We ran PET-MAD-S 1.6 (machine-learned potential) on TiWO5 (space group Pmn21) and found that its bulk modulus B0 is 142 GPa.

When monoclinic WCr3O8 (space group Pm) (-1.5% equibiaxial strain in (001)) is calculated with r2SCAN, the theoretical band-gap energy is 0.0 eV.

We ran r2SCAN+rVV10 on an ultrathin sheet of titanium dibromide (TiBr2) and found that its electron affinity is 4.3 eV.

When orthorhombic HZO (HfZrO4) (space group Pmmn) is calculated with MACE-MPA-0 (machine-learned potential), the volume is 12 A^3/atom.

When tetragonal ZrTiSe4 (space group P-4m2) is calculated with WC, the density of states within about 0.2 eV of the Fermi energy is 0.129 states/eV per atom.

When zinc-blende aluminum phosphide is calculated with GW (G0W0 from PBE), the theoretical lowest direct bandgap is 4.391 eV. As measured, it has a smallest direct gap of 3.63 eV (zincblende, at zone centre, extrapolated to 0 K).

We ran PBEsol on HgTe (space group F-43m) (on the lattice of CdTe) and found that its average nearest-neighbor distance ⟨dNN⟩ is 2.802 Å and its mean bond length between the Hg site and its 4 nearest neighbours is 2.802 Å.

When KLaSiS4 (space group P21/m) (+2.4% biaxial strain in the (001) plane, other dimensions held) is calculated with PBEsol, the electron effective mass is 1.46 m_e.